Simulation summary

With HSE06 hybrid DFT, we obtain for ThMo₆Se₃S₅ [#146] a calculated E_gap of 1.35 eV.
Calculations on Li4ScCr3Si4O16 [P2] with r2SCAN+U yield a mass density of 3.87 g/cm3 and a formation energy ΔEcp relative to the most competing phases of 47 meV/atom.
Calculations on Ti₁₅TeO₃₂ [#8] with r2SCANh yield a magnetic moment of 0.00 μB per atom.
Calculations on Ga₂SeS [#186] with the study of doping limits (r2SCAN+rVV10, against HSE06's band edges) yield a p-type doping limit above the VBM of -0.56 eV.
Calculations on CsBa₂Ta₂O₆(BO₃) [#26] with r2SCAN meta-GGA yield a magnetic moment of 0.00 μB per atom.
Calculations on FeCo3Ge4 [R3] with r2SCAN meta-GGA yield a mean atomic volume of 12.3 Å3/atom.
With HSE06 hybrid DFT, we obtain for Hf₅Ir₂Cu₃AlSn₄ [#5] a calculated E_gap of 0.47 eV.
Calculations on rhodium cadmium zinc antimonide (Rh₈CdZn₇Sb₈) [#225] with r2SCAN+rVV10 yield a formation energy from the elements of -0.39 eV atom⁻¹.
With a calculation of effective masses (r2SCAN on HSE06's structure, without spin-orbit coupling), we obtain for GaB2N3 [Cmc21] a splitting between the spin-up and spin-down conduction band minima of 0.00 eV, a CB to CB+1 separation ΔE at the CBM k-point of 1.23 eV, a minimum splitting between the top two valence bands near the VBM of 0.00 eV, a minimum eigenvalue of the hole effective-mass tensor of 0.93 m0, a largest principal effective mass of holes of 1.46 m0 and a splitting between the spin-up and spin-down valence band maxima of 0.00 eV.
With r2SCAN meta-GGA, we obtain for Na₂HgGeO₄ [#15] a shear modulus G of 20 GPa and an E of 54 GPa.
Calculations on ε-tantalum(III) nitride (101̄1) [#189] with r2SCAN meta-GGA yield a fluorine adsorption energy calculated with the r²SCAN functional of -2.51 eV.
With r2SCAN+rVV10, we obtain for Ba₈B₁₂S₇ [#123] a formation energy from the elements of -1.39 eV atom⁻¹.
With r2SCAN+rVV10, we obtain for MgGa2Se4 [C2/m] a formation energy from the elements of -0.87 eV atom⁻¹.
Calculations on Mg2TaRu [P4/nmm] with r2SCAN meta-GGA yield a formation energy from the elements of -0.26 eV atom⁻¹.
Calculations on Ca₅Si₄B₃₀ [#38] with r2SCAN meta-GGA yield a mass density of 2.38 g/cm3, a formation energy ΔEcp relative to the most competing phases of 53 meV/atom, a cohesive energy per atom of 5.88 eV atom⁻¹ and a total density of states (TDOS) at EF of 0.08 per eV per atom.
With r2SCAN meta-GGA, we obtain for FeSn2 [I4/mcm] a magnetic moment of 0.00 μB per atom.
Calculations on AuSbF₆ [#2] with r2SCAN+rVV10 yield a formation energy from the elements of -1.98 eV atom⁻¹.
Calculations on Hg₃Al₆Ge₂SiAs₁₂ [#23] with r2SCAN with spin-orbit coupling yield a r2SCAN Rashba fraction of the CBM spin texture of 0.00 %, a single-axis share of the spin texture at the conduction band minimum in r²SCAN of 52 %, an overall single-axis fraction of the CBM spin texture (r2SCAN) of 52 % and a valley splitting energy at the top of the valence band with the r2SCAN meta-GGA of 0.000 meV.
Calculations on TbZnAsO [#129] with r2SCAN meta-GGA yield a formation energy from the elements of -2.06 eV atom⁻¹.
With r2SCAN meta-GGA, we obtain for the (001) surface plane of holmium gallium antimonide (Ho₁₅Ga₂₉Sb) [#8] (remark: on the Ga2Sb side of (001), next to Ga and Ho) a H₂ dissociated-state energy with the fragments next to each other (r2SCAN meta-GGA) of -0.58 eV.
Calculations on CaCdSi₂N₄ [#82] with HSE06 hybrid DFT yield a mean atomic volume of 11.9 Å3/atom.
Calculations on Re4MnIr5 [Pmma] with r2SCAN meta-GGA yield a formation energy from the elements of -0.33 eV atom⁻¹.
With r2SCAN+rVV10, we obtain for the (0001) surface of Ga2O3 [R-3m] an IE (semilocal DFT) of 8.68 eV and an electron affinity (semilocal DFT) of 7.24 eV. Experimentally, Ga2O3 (β) has an electron affinity of 4 eV (bulk).
Calculations on Y32RhBi15Sb16 [Pm-3m] with r2SCAN meta-GGA yield a calculated E_gap of 0.00 eV.
With r2SCAN+rVV10, we obtain for calcium magnesium tin telluride (Ca₃MgSnTe₅) [#44] a mass density of 4.84 g/cm3 and a cohesive energy per atom of 3.83 eV atom⁻¹.
Calculations on the (001) surface of AcNbO4 [I-4] with r2SCAN+rVV10 yield a specific surface energy of 0.82 J/m2.
Calculations on Sr₂₁Zn₄₁Si₃P₄₀ [#1] with LAK yield a formation energy from the elements of -0.81 eV atom⁻¹.
With the study of adsorption in HSE06 (starting from r2SCAN+rVV10's structures), we obtain for distorted perovskite calcium hafnium sulfide (101) (slab: large) an adsorption energy E_ads of CO calculated with the HSE06 hybrid functional of -0.43 eV.
Calculations on radium thorium oxide (Ra₄ThO₆) [#167] with r2SCAN meta-GGA yield a weighted surface energy of the Wulff shape of 0.59 J/m2, a Wulff area ratio A_{hkl}/A_total for the dominant form of 46 %, a degree of flatness of the equilibrium particle shape of 1, an elongation of the equilibrium crystal shape of 1.36, a sphericity Ψ of the equilibrium particle shape of 0.93 and an energy of formation for a particle 5 nanometres in size of -2.845 eV atom⁻¹.
Calculations on indium gallium nitride (In₃GaN₄) [#121] with evGW0 yield a calculated E_gap of 0.74 eV.
With r2SCAN meta-GGA, we obtain for TiCoRu₂Al₂ intermetallic [#164] a formation energy from the elements of -0.73 eV atom⁻¹.
Calculations on Hf₃HgB₅H (0001) [#164] with r2SCAN meta-GGA yield a specific surface energy of 0.21 J/m2.